| Compound | System | Functional | Remark | Result |
|---|---|---|---|---|
| trimethylchlorosilane (TMCS) adsorbed on clean Mo(110) | coverage 0.89 per nm², intact | vdW-DF2 | at best metastable, as a reacted form is lower in r2SCAN+rVV10 | shortest bond from adsorbate Cl to surface Mo 2.91 Å |
| MoCl5 adsorbed at the bare (001) face of β-Mo2N | coverage 0.69 per nm², intact | vdW-DF2 | the surface is metastable, as it has a lower form | shortest bond from adsorbate Cl to surface Mo 2.49 Å |
| SiCl2 on the Si-terminated (110) surface of Mo3Si | - | rev-vdW-DF2 | - | shortest bond from adsorbate Cl to surface Mo 2.68 Å; shortest bond from adsorbate Si to surface Si 2.36 Å; shortest bond from adsorbate Si to surface Mo 2.45 Å; longest Cl-Si bond length within the adsorbate 2.21 Å |